Within HISS, Na2LiZr3Rh3Sn3 (Imm2) is found to have a polycrystalline longitudinal sound velocity of 5.372 km s⁻¹, a S-wave velocity of the polycrystalline material of 3.009 km s⁻¹ and a θ$_D$ from elastic constants of 385.9 K. Within PET-OMat-S (machine-learned potential), AuLaNaAs (F$\bar{4}$3m) is found to have a polycrystalline longitudinal sound velocity of 3.356 km s⁻¹, a S-wave velocity of the polycrystalline material of 1.746 km s⁻¹ and a θ$_D$ from elastic constants of 200.2 K. Within PET-OMat-S (machine-learned potential), Rh$_3$W (Pm$\bar{3}$m) is found to have a polycrystalline longitudinal sound velocity of 5.766 km s⁻¹, a S-wave velocity of the polycrystalline material of 3.223 km s⁻¹ and a θ$_D$ from elastic constants of 439.3 K. Within PBEsol, SnGaYZn (Pmmm) is found to have a polycrystalline longitudinal sound velocity of 4.182 km s⁻¹, a S-wave velocity of the polycrystalline material of 2.318 km s⁻¹ and a θ$_D$ from elastic constants of 282.2 K. Sr2CuAgAl4Si2 (C2) was studied in HSE06, where its polycrystalline longitudinal sound velocity equals 5.735 km s⁻¹, its S-wave velocity of the polycrystalline material equals 3.525 km s⁻¹ and its θ$_D$ from elastic constants equals 425.3 K. Ca$_2$SrBa$_3$S$_6$ (Cm) was studied in PBEsol, where its polycrystalline longitudinal sound velocity equals 4.855 km s⁻¹, its S-wave velocity of the polycrystalline material equals 2.784 km s⁻¹ and its θ$_D$ from elastic constants equals 304.7 K. Within PET-OMat-S (machine-learned potential), SnSrNaK (F$\bar{4}$3m) is found to have a polycrystalline longitudinal sound velocity of 3.210 km s⁻¹, a S-wave velocity of the polycrystalline material of 1.875 km s⁻¹ and a θ$_D$ from elastic constants of 190.7 K. Within PBEsol, V$_4$Si$_3$Ge (R3) is found to have a polycrystalline longitudinal sound velocity of 7.363 km s⁻¹, a S-wave velocity of the polycrystalline material of 4.006 km s⁻¹ and a θ$_D$ from elastic constants of 563.2 K. Within HSE06, MgYAuGa (F-43m) is found to have a polycrystalline longitudinal sound velocity of 3.843 km s⁻¹, a S-wave velocity of the polycrystalline material of 1.918 km s⁻¹ and a θ$_D$ from elastic constants of 234.2 K. Within PBEsol, AgPtY (Cmcm) is found to have a polycrystalline longitudinal sound velocity of 3.932 km s⁻¹, a S-wave velocity of the polycrystalline material of 1.878 km s⁻¹ and a θ$_D$ from elastic constants of 232.5 K. Zr$_3$MgO (Pm$\bar{3}$m) was studied in LDA, where its polycrystalline longitudinal sound velocity equals 5.420 km s⁻¹, its S-wave velocity of the polycrystalline material equals 2.287 km s⁻¹ and its θ$_D$ from elastic constants equals 297.6 K. YIrZn (Cmcm) was studied in PBEsol, where its polycrystalline longitudinal sound velocity equals 4.365 km s⁻¹, its S-wave velocity of the polycrystalline material equals 2.226 km s⁻¹ and its θ$_D$ from elastic constants equals 281.3 K. Within PBEsol, NbTa$_2$LiO$_8$ (C2) (remark: doubtful: the cell isn't fully relaxed) is found to have a polycrystalline longitudinal sound velocity of 5.205 km s⁻¹, a S-wave velocity of the polycrystalline material of 2.952 km s⁻¹ and a θ$_D$ from elastic constants of 433.9 K. WV$_3$Si$_2$ (Fmm2) was studied in PBEsol, where its polycrystalline longitudinal sound velocity equals 6.780 km s⁻¹, its S-wave velocity of the polycrystalline material equals 3.734 km s⁻¹ and its θ$_D$ from elastic constants equals 523.0 K. NiNbTi (Fmmm) was studied in PBEsol, where its polycrystalline longitudinal sound velocity equals 5.839 km s⁻¹, its S-wave velocity of the polycrystalline material equals 2.719 km s⁻¹ and its θ$_D$ from elastic constants equals 371.8 K. Within PBEsol, HgCdZnMgSe$_4$ (I$\bar{4}$) is found to have a polycrystalline longitudinal sound velocity of 3.663 km s⁻¹, a S-wave velocity of the polycrystalline material of 1.741 km s⁻¹ and a θ$_D$ from elastic constants of 196.2 K.